Simulation summary

MS-PBEl gives the (110) surface plane of Zn2PdTa (P4/mmm) (6.1 Å thin film) (remark: doubtful: it includes the strain energy of another functional's geometry) a surface energy σ of 1.84 J/m2.

r2SCAN+SOC gives the (010) surface plane of Mo3Ta5 (C2/m) (6.4 Å thin film) an electronic density of states near the Fermi level (within about 0.2 eV) of 1.054 states/eV per atom.

PET-OMat-S (machine-learned potential) gives MoW3C4 (Imm2) (remark: without LO-TO splitting) a highest optical phonon frequency at Γ of 754 cm-1.

PET-MAD-S 1.6 (machine-learned potential) predicts that a neutral H interstitial in UBC (Cmcm) (24-atom cell, from the pure elements) has a ΔEf of 0.53 eV.

PET-OMAD-S (machine-learned potential) predicts that Al3GaSb4 (Cm) has a volume per atom of 29.0 Å3/atom.

r2SCAN+rVV10 gives the point defect Co_Ni in NiPt7 (Fm-3m) (sublattice concentration 1/4) a substitutional energy of -0.35 eV.

mBEEF predicts that the point defect Cd_Hg in InHg2AgTe4 (I-42m) (sublattice concentration 1/8) (remark: doubtful: it includes the strain energy of another functional's geometry) has a substitutional energy of -0.57 eV.

HISS+SOC gives the (110) surface of BaTiV2O8 (C2/m) (14.1 Å film) a calculated direct band gap of 3.087 eV.